Simulation summary

compound, space group, case, functional, remark, isotropic ⁵⁹Co hyperfine coupling a [MHz], axial ⁵⁹Co hyperfine coupling b (A∥ = a + 2b) [MHz]
zincblende gallium monoarsenide, No. 216, "interstitial Co, charge +1, spin 1, about Td symmetry, nucleus: Co with 4 Ga at 2.57 Å and 6 As at 2.83 Å, part of the defect and with the most spin", r2SCAN on HSE06 geometries, "transition-metal guests' couplings missed their lab check; the orbital term is left out, and may be large; in a test radical the isotropic part was over 25% off the all-electron value", -96.2, 0.00